Task: estimate the LDA result for WFe3Si2 in P4/mmm (+1.5% uniaxial strain along [100], other dimensions held).
Answer: density of states within about 0.2 eV of the Fermi level 0.535 states/eV per atom

Q: What does LDA give for epsilon-Ag3Sn in Pmmn?
A: The density of states within about 0.2 eV of the Fermi level is 0.250 states/eV per atom.

Task: estimate the r2SCAN+SOC result for orthorhombic PtSi (under uniaxial strain of +2% in the [001] direction).
Answer: density of states within about 0.2 eV of the Fermi level 0.247 states/eV per atom, energy relative to the unstrained cell 3.916 meV/atom and uniaxial stress, positive in tension 4.005 GPa

Q: What does AM05 give for HfPd2Ag in P4/mmm, no. 123?
A: The density of states within about 0.2 eV of the Fermi level is 0.726 states/eV per atom and the mean Fermi velocity is 4.006 10⁵ m/s.

Task: estimate the AM05 result for Zr2AuCu in P4/mmm, no. 123 (remark: doubtful).
Answer: density of states within about 0.2 eV of the Fermi level 1.176 states/eV per atom

Q: What does r2SCAN+D3(BJ)+SOC give for Ga4NP2Bi in Pmm2, no. 25?
A: The density of states within about 0.2 eV of the Fermi level is 0.226 states/eV per atom.

Task: estimate the HISS result for YScB4 in Immm.
Answer: density of states within about 0.2 eV of the Fermi level 0.218 states/eV per atom

Task: estimate the PBEsol result for LaNi2 in Fd-3m (on the lattice of LaRh2).
Answer: density of states within about 0.2 eV of the Fermi level 0.597 states/eV per atom and largest spin moment on one atom 0.000 μB

Q: What does HISS give for CoNi8 in I4/mmm, no. 139?
A: The density of states within about 0.2 eV of the Fermi level is 0.211 states/eV per atom, the spin polarisation near the Fermi level is 5.21 % and the largest spin moment on one atom is 2.320 μB.

Task: estimate the v2-sregTM result for Y2Ni2Te in P-6m2 (-1% biaxial strain in the (0001) plane).
Answer: density of states within about 0.2 eV of the Fermi level 1.145 states/eV per atom

Q: What does LDA give for Mg4Sc4ZnCu in Cmmm?
A: The density of states within about 0.2 eV of the Fermi level is 1.067 states/eV per atom.

Task: estimate the PBEsol result for VWAuPt in Pmmm, no. 47 (fixed VWRhPt cell).
Answer: density of states within about 0.2 eV of the Fermi level 0.961 states/eV per atom, mean Fermi velocity 3.301 10⁵ m/s, Drude plasma energy (mean over directions) 5.425 eV and resistivity times mean free path, ρλ (mean over directions) 7.454 10⁻¹⁶ Ω m²